{"compound": "Li–Be pair (neutral atoms, isolated)", "system": "lowest-energy electronic solution found, head-on encounter, energy as E_CM", "method": "scalar-relativistic LDA", "remark": "not checked against measurements", "r_min at 1 eV [Å]": 1.658, "r_min at 3 eV [Å]": 1.383, "r_min at 10 eV [Å]": 0.926, "r_min at 30 eV [Å]": 0.619, "r_min at 100 eV [Å]": 0.3962, "r_min at 300 eV [Å]": 0.2303}
{"compound": "Kr–Ta pair (neutral atoms, isolated)", "system": "lowest-energy electronic solution found, head-on encounter, energy as E_CM", "method": "scalar-relativistic PBE0", "remark": "not checked against measurements", "r_min at 300 eV [Å]": 0.928, "r_min at 1000 eV [Å]": 0.683, "r_min at 3000 eV [Å]": 0.505}
{"compound": "an isolated pair of neutral Mn and Pd atoms", "system": "lowest electronic state found, head-on collision, by centre-of-mass energy", "method": "scalar-relativistic Hartree-Fock", "remark": "not checked against measurements", "r_min at 3000 eV [Å]": 0.423}
{"compound": "an isolated pair of neutral N and Bi atoms", "system": "lowest electronic state found, head-on collision, by centre-of-mass energy", "method": "scalar-relativistic MP2", "remark": "not checked against measurements; lacks spin-orbit coupling, which matters here", "r_min at 1 eV [Å]": 1.531, "r_min at 3 eV [Å]": 1.479, "r_min at 10 eV [Å]": 1.361, "r_min at 30 eV [Å]": 1.189, "r_min at 100 eV [Å]": 0.944, "r_min at 300 eV [Å]": 0.711}
{"compound": "C–Nb pair (neutral atoms, isolated)", "system": "lowest-energy electronic solution found, head-on encounter, energy as E_CM", "method": "scalar-relativistic ωB97M-V", "remark": "not checked against measurements", "r_min at 1000 eV [Å]": 0.3988, "r_min at 3000 eV [Å]": 0.2541}
{"compound": "S–Pt pair (neutral atoms, isolated)", "system": "lowest-energy electronic solution found, head-on encounter, energy as E_CM", "method": "scalar-relativistic Hartree-Fock", "remark": "not checked against measurements; lacks spin-orbit coupling, which matters here", "r_min at 1 eV [Å]": 1.735, "r_min at 3 eV [Å]": 1.654, "r_min at 10 eV [Å]": 1.498, "r_min at 30 eV [Å]": 1.301, "r_min at 100 eV [Å]": 1.055}
{"compound": "Tc–Ir pair (neutral atoms, isolated)", "system": "lowest-energy electronic solution found, head-on encounter, energy as E_CM", "method": "scalar-relativistic CCSD(T)", "remark": "not checked against measurements; lacks spin-orbit coupling, which matters here", "r_min at 10 eV [Å]": 1.562, "r_min at 30 eV [Å]": 1.392, "r_min at 100 eV [Å]": 1.172}
{"compound": "H–S pair (neutral atoms, isolated)", "system": "lowest-energy electronic solution found, head-on encounter, energy as E_CM", "method": "scalar-relativistic ωB97M-V", "remark": "not checked against measurements", "r_min at 1 eV [Å]": 0.934, "r_min at 3 eV [Å]": 0.884, "r_min at 10 eV [Å]": 0.772, "r_min at 30 eV [Å]": 0.617, "r_min at 100 eV [Å]": 0.4105, "r_min at 300 eV [Å]": 0.2358}
{"compound": "an isolated pair of neutral Pb and Bi atoms", "system": "lowest electronic state found, head-on collision, by centre-of-mass energy", "method": "scalar-relativistic CCSD(T)", "remark": "not checked against measurements; lacks spin-orbit coupling, which matters here", "r_min at 1 eV [Å]": 2.170, "r_min at 3 eV [Å]": 2.065, "r_min at 10 eV [Å]": 1.867, "r_min at 30 eV [Å]": 1.630, "r_min at 100 eV [Å]": 1.348}
{"compound": "Sc–Ni pair (neutral atoms, isolated)", "system": "lowest-energy electronic solution found, head-on encounter, energy as E_CM", "method": "scalar-relativistic LDA", "remark": "not checked against measurements", "r_min at 1000 eV [Å]": 0.509, "r_min at 3000 eV [Å]": 0.3437}
{"compound": "Br–Pt pair (neutral atoms, isolated)", "system": "lowest-energy electronic solution found, head-on encounter, energy as E_CM", "method": "scalar-relativistic r2SCAN", "remark": "not checked against measurements", "r_min at 300 eV [Å]": 0.935, "r_min at 1000 eV [Å]": 0.693, "r_min at 3000 eV [Å]": 0.511}
{"compound": "Ga–Sb pair (neutral atoms, isolated)", "system": "lowest-energy electronic solution found, head-on encounter, energy as E_CM", "method": "scalar-relativistic Hartree-Fock", "remark": "not checked against measurements", "r_min at 1 eV [Å]": 2.143, "r_min at 3 eV [Å]": 1.959, "r_min at 10 eV [Å]": 1.685, "r_min at 30 eV [Å]": 1.405, "r_min at 100 eV [Å]": 1.120, "r_min at 300 eV [Å]": 0.890}
{"compound": "Ne–Sr pair (neutral atoms, isolated)", "system": "lowest-energy electronic solution found, head-on encounter, energy as E_CM", "method": "scalar-relativistic CCSD(T)", "remark": "not checked against measurements", "r_min at 1 eV [Å]": 2.133, "r_min at 3 eV [Å]": 1.826, "r_min at 10 eV [Å]": 1.517, "r_min at 30 eV [Å]": 1.225, "r_min at 100 eV [Å]": 0.911, "r_min at 300 eV [Å]": 0.684}
{"compound": "Cr–Au pair (neutral atoms, isolated)", "system": "lowest-energy electronic solution found, head-on encounter, energy as E_CM", "method": "scalar-relativistic ωB97M-V", "remark": "not checked against measurements", "r_min at 1000 eV [Å]": 0.647, "r_min at 3000 eV [Å]": 0.4657}
{"compound": "Ne–Na pair (neutral atoms, isolated)", "system": "lowest-energy electronic solution found, head-on encounter, energy as E_CM", "method": "scalar-relativistic r2SCAN", "remark": "not checked against measurements", "r_min at 1 eV [Å]": 1.750, "r_min at 3 eV [Å]": 1.508, "r_min at 10 eV [Å]": 1.257, "r_min at 30 eV [Å]": 1.032, "r_min at 100 eV [Å]": 0.745, "r_min at 300 eV [Å]": 0.4976}
{"compound": "I–Xe pair (neutral atoms, isolated)", "system": "lowest-energy electronic solution found, head-on encounter, energy as E_CM", "method": "scalar-relativistic ωB97M-V", "remark": "not checked against measurements", "r_min at 1 eV [Å]": 2.702, "r_min at 3 eV [Å]": 2.411, "r_min at 10 eV [Å]": 2.058, "r_min at 30 eV [Å]": 1.714, "r_min at 100 eV [Å]": 1.346, "r_min at 300 eV [Å]": 1.037}